With B2GP-PLYP-D3(BJ)//ωB97X-D3(BJ), we obtain for the gas-phase dissociation CH2C≡CH → CHCCH + H (parent molecule: propargyl radical) (remark: not checked against measurements; spin-contaminated) a bond strength (BDE, 0 K) of 4.11 eV.
With ωB97M-V//ωB97X-D3(BJ), we obtain for the gas-phase dissociation MnCp → Mn + Cp (remark: not checked against measurements) a bond strength (BDE, 0 K) of 2.19 eV.
With r²SCAN-D4//ωB97X-D3(BJ), we obtain for the gas-phase dissociation CHCl=CHCl → CHClCCl + H (parent molecule: (Z)-1,2-dichloroethylene) (remark: not checked against measurements) a bond strength (BDE, 0 K) of 4.40 eV.
Calculations on the gas-phase dissociation InMe(nBu) → InMe + nBu with B2GP-PLYP-D3(BJ)//ωB97X-D3(BJ) (remark: not checked against measurements) yield a bond strength (BDE, 0 K) of 0.87 eV.